compound, space group, case, method, result
Sc2RuRh, Fm-3m, 99Ru Mössbauer spectrum, r2SCAN, ruthenium isomer shift referenced to metallic ruthenium -0.16 mm/s; e²qQ for Ru 0.00 mm/s
RuTlKBr6, P-31c, 99Ru Mössbauer spectroscopy, r2SCAN+rVV10, ruthenium isomer shift referenced to metallic ruthenium -0.75 mm/s; e²qQ for Ru 0.02 mm/s; electric field gradient (EFG) V_zz at ruthenium nuclei 0.29 ×10²¹ V/m²; quadrupole asymmetry parameter for ruthenium 0.00